According to r2SCAN+D3(BJ), SrMgAgSn2 in I-4m2 has an E_f of -0.48 eV/atom.
At the BEEF-vdW level, Pt2CuGa in Fm-3m shows an E_f of -0.42 eV/atom.
At the HSE06 level, ScCoNi2B2 in Cccm shows an E_f of -0.43 eV/atom.
At the r2SCAN level, Hf2Ta2C3 in I4/mmm shows an E_f of -0.78 eV/atom.
According to PET-OMat-S (machine-learned potential), In3Al2Sb5 in I-4m2 has an E_f of -0.11 eV/atom.
At the WC level, Na4H3F in I4/mmm (remark: doubtful: it includes the strain energy of another functional's geometry) shows an E_f of -0.83 eV/atom.
According to MACE-MPA-0 (machine-learned potential), Cs2PdBr4 in I4/mmm has an E_f of -1.38 eV/atom.
At the WC level, C2INO in P-1 (remark: doubtful: it includes the strain energy of another functional's geometry) shows an E_f of 0.11 eV/atom.
At the MS2 level, TaMo5Ir2 in P-4m2 (remark: doubtful: it includes the strain energy of another functional's geometry) shows an E_f of -0.16 eV/atom.
According to r2SCAN, HfZr2VN4 in I4/mmm (remark: not the ground state) has an E_f of -1.76 eV/atom.
At the HSE06 level, NaSbTe2 in P4mm shows an E_f of -0.47 eV/atom.
According to optB88-vdW, Sn5HgSe6 in C2/m (remark: doubtful: it includes the strain energy of another functional's geometry) has an E_f of -0.41 eV/atom.